Computed values

Calculations on SrHgS2 (R-3m) with a fit to the RPA's screening (on r²SCAN's bands) yield a reciprocal screening length of 1.16 Å⁻¹.
Calculations on Sr$_{3}$Rh$_{4}$Ga$_{4}$ (I$\bar{4}$3m, cubic) with r2SCAN meta-GGA yield an E$_{form}$ of -0.70 eV/atom.
With r2SCAN meta-GGA, we obtain for the Ba$_{4}$IrO$_{6}$ (01$\bar{1}$2) surface (R$\bar{3}$c, rhombohedral) a specific surface energy of 0.87 J/m².
With G0W0 from r²SCAN, we obtain for PrGaO3 (Pnma) (remark: 4f levels left out) a bandgap calculated with G0W0 of 6.14 eV.
With r2SCAN meta-GGA, we obtain for Sc$_{3}$GeSe$_{2}$ (Immm, orthorhombic) a modulus of rigidity of 57 GPa and an E-modulus of 140 GPa.
Calculations on half-Heusler LiGaSn (F-43m) with r²SCAN+rVV10 yield a theoretical density of 5.19 g/cm³, a decomposition energy (negative if stable) of -54 meV per atom, a cohesive energy of 3.02 eV/atom and an electronic density of states at the Fermi level N(E$_{F}$) of 0.03 per eV per atom.
With r2SCAN meta-GGA, we obtain for MgGaAlO$_{4}$ (P4$_{1}$22, tetragonal) a theoretical density of 4.55 g/cm³, a decomposition energy (negative if stable) of -16 meV per atom and a cohesive energy of 5.63 eV/atom.
With r2SCAN meta-GGA, we obtain for Fe$_{4}$CoGe$_{2}$ (R$\bar{3}$m, rhombohedral) a theoretical density of 8.37 g/cm³, a decomposition energy (negative if stable) of 100 meV per atom, a cohesive energy of 4.45 eV/atom and an electronic density of states at the Fermi level N(E$_{F}$) of 0.53 per eV per atom.